Simulation summary

With r2SCAN+rVV10, we obtain for Rb4N5(N3)I2 [Amm2] a calculated bandgap of 3.48 eV.

Calculations on La3IrO7 [Cmcm] with r2SCAN+rVV10 yield a calculated bandgap of 0.26 eV.